La$_6$CoSn$_2$ (space group P-62m, No. 189), (0001) biaxial strain, ε = +0.75%; PBEsol; calculated band gap E$_g$ 0.00 eV
GaAl$_3$B$_2$N$_6$ (space group P3m1, No. 156); r²SCAN; heat of formation -1.09 eV/atom
InAlPAs (space group Cm, No. 8); r²SCAN; heat of formation -0.52 eV/atom
Rb2InBiCl6 (space group R3); mBJ; reciprocal of the direction-averaged inverse hole effective mass 0.441 m_0
MnPtGa2 (space group P4/mmm); PBEsol (remark: not the ground state); heat of formation -0.33 eV/atom
PtI3 (space group P321); r²SCAN; average nearest-neighbor distance 2.733 Å; a 7.027 Å; c lattice constant 9.796 Å; mean distance between the iodine site and the 2 closest atoms 2.760 Å
Ti$_2$TaS$_2$Se$_4$ (space group P3m1, No. 156); rev-vdW-DF2; DOS near E$_F$ (about ±0.2 eV) 0.423 states/eV per atom
tetragonal SrCuO$_2$; PBEsol; elastic Debye temperature θ$_D$ 487.1 K
Mo$_5$RuGe$_2$ (space group P-4m2, No. 115); PBEsol (remark: without LO-TO splitting); ω$_{max}$(Γ) 285 cm⁻¹
Ga$_3$NSb$_2$ (space group P3m1, No. 156); PET-MAD-S 1.6 (machine-learned potential); volume 22.9 Å³/atom
RbPdF$_6$ (space group R-3m, No. 166); SCAN; DOS near E$_F$ (about ±0.2 eV) 1.240 states/eV per atom
TiC (space group P-6m2, No. 187); MS-B86bl; DOS near E$_F$ (about ±0.2 eV) 0.216 states/eV per atom; mean Fermi velocity ⟨v$_F$⟩ 2.499 10⁵ m/s; relative energy (rocksalt phase = 0) 718.4 meV/atom
MnPd$_2$Ag (space group P4/mmm, No. 123), P = 16 GPa; r²SCAN; DOS near E$_F$ (about ±0.2 eV) 0.275 states/eV per atom; mean Fermi velocity ⟨v$_F$⟩ 7.469 10⁵ m/s; spin polarisation near the Fermi level 0.34 %; maximum site-projected spin moment 4.110 μ_B
La3Sb2Te (space group P63/mmc); r²SCAN; heat of formation -1.66 eV/atom
Pd$_2$Ni$_3$GeSi$_3$ (space group Amm2, No. 38); TASK (remark: doubtful); DOS near E$_F$ (about ±0.2 eV) 0.302 states/eV per atom
Cu$_4$HfZrSe$_6$ (space group Pm, No. 6), +1.6% [010] uniaxial strain; PET-OMAD-S+D3(BJ) (machine-learned potential); volume 19.4 Å³/atom
C$_{20}$H$_8$N$_2$S$_4$ (space group P2$_1$, No. 4), P = 3 GPa; r2SCAN+D3(BJ); conduction-band effective mass 6.19 m_0
YRu$_3$AlSn (space group P6$_3$/mmc, No. 194), (0001) biaxial strain, ε = +1.2%; r²SCAN; DOS near E$_F$ (about ±0.4 eV) 1.030 states/eV per atom; strain energy E$_s$ 3.927 meV/atom; average of the two in-plane principal stresses (tension taken as positive) 2.924 GPa
Ge$_3$AsO$_4$F$_3$ (space group R3, No. 146); HSE06; calculated lowest direct bandgap 5.194 eV
CoPt$_5$ (space group C2/m, No. 12), P = 16 GPa; r²SCAN; magnetic moment 0.62 μ_B/atom
Co$_2$PtPd (space group P4/nmm, No. 129); PBEsol (remark: doubtful); MCA energy (positive for easy-axis anisotropy) -0.177 meV/atom; magneto-crystalline anisotropy energy (MAE) per volume (positive values favour an easy axis) -2.228 MJ/m³
Ir$_3$Fe$_3$Ni (space group Cmcm, No. 63); TM; magnetic moment 0.00 μ_B/atom
Ca2Al3GaTe8 (space group C2); PET-OMAD-S (machine-learned potential) (remark: doubtful: it relaxed to a cell whose proportions differ from the given one's by over 8%); heat of formation -0.67 eV/atom
Sr$_2$SbI (space group R-3m, No. 166); RS-DDH; calculated band gap E$_g$ 2.16 eV